[DFT (r2SCAN)] Ta in fcc Cu at the Σ = 11 symmetric tilt boundary, GB plane (332), rotation axis [1-10], 1 solute atom per 1.20 nm² (remark: only its sign was checked against measurements): ΔW_sep per solute atom (Rice-Wang), as-cleaved solute site, negative for embrittlement = 0.75 eV, ΔW_sep (solute at its as-cleaved surface site) = 0.10 J/m²
[RPBE] C11b-MoSi2 (114)[1-10] STGB with interstitial N, 1 solute atom per 0.81 nm² (remark: not checked against measurements; the fracture surfaces are metastable): ΔW_sep per solute atom (Rice-Wang), as-cleaved solute site, negative for embrittlement = -1.69 eV